Calculated properties

Crystal & Case & Theory & Total arsenic spin population [electrons] & Total gallium spin population [electrons] & Total tantalum spin population [electrons] \\
\hline
zinc blende gallium monoarsenide & Ta in an interstitial position (Ta$_{\mathrm{i}}$), spin-3/2 center with charge +2 and near-T$_{d}$ symmetry & DD-PBE0 on HSE06 geometries & 0.86 & 0.44 & 1.70 \\